Pd$_{7}$Cu$_{2}$Zn$_{2}$ (C2/m, no. 12) was studied in DFT (r2SCAN), where its absorption cross section per unit volume of a small sphere in water from 400 to 700 nm equals 16 μm²/μm³ and its absorption cross section per unit volume of a small sphere in water from 700 to 1350 nm equals 4.7 μm²/μm³.

ScPd8Te2 (Immm) was studied in DFT (r2SCAN), where its average QTAIM atomic volume of Sc equals 10.0 Å³, its average QTAIM atomic volume of Pd equals 17.4 Å³ and its average QTAIM atomic volume of Te equals 20.1 Å³.

La2PdAl6Si4 (R-3m) was studied in DFT (r2SCAN), where its Re(ε) at 633 nm equals 6.9 and its dielectric loss factor ε″ at 633 nm wavelength equals 22.

Within r2SCAN+rVV10, AsOF (Pna2$_{1}$, no. 33) is found to have a hole effective mass along c of 0.98 mₑ, a hole eff. mass (a direction) of 2.5 mₑ and a b-axis hole effective mass of 4.7 mₑ.